Calculated properties

[r²SCAN+rVV10] α-cristobalite SiO2(101) with 4.9 single silanols per nm², etch step (*NH)2(*O)SiF + HF(g) + H2O(g) → (*NH)(*O)SiF2···*NH2 + H2O(g) (HF adding across the Si-N back bond, with H2O as the proton's relay; NH in place of two of the site's O neighbours), 1.63 nm² cell: QTAIM charge of the reacting Si atom in the transition state = 3.31 e, QTAIM charge of the reacting N atom in the transition state = -1.94 e, QTAIM charge of the reacting F atom in the transition state = -0.82 e, QTAIM charge of the reacting O atom in the transition state = -1.22 e